Crystal, Case, Functional, Remark, Increase in s-electron count within the atomic sphere relative to the same atom without the defect
underdense amorphous InGaZnO4 of density 5.53 g/cm³, "In atom (with a share of the trapped electrons; neighbours O at 2.22, 2.23 and 2.26 Å; H at 1.82 Å; nearest metal In at 2.84 Å; 1.82 Å from the defect) at an O vacancy holding one H (charge -1; as H on metal; the missing O was bonded to 4 In; nearest metals In at 1.9 Å, In at 2.0 Å, In at 2.5 Å, In at 2.7 Å and Ga at 3.6 Å)", DFT-r2SCAN, "a learned potential made the glass; metals trap two of the electrons, and in HSE06 such forms are almost never as stable as charge +1; includes a lasting rearrangement of the glass", 0.12